Computed values

* ordered Hf₀.₅Ti₀.₅NBr [#11]: PBE+D3(BJ) avg. distance from Br to its 2 NNs 2.671 Å
* ordered CsMgBr₀.₅ClI₁.₅ [#6]: PBEsol avg. distance from Br to its 2 NNs 2.676 Å, avg. distance from Cl to its 2 NNs 2.447 Å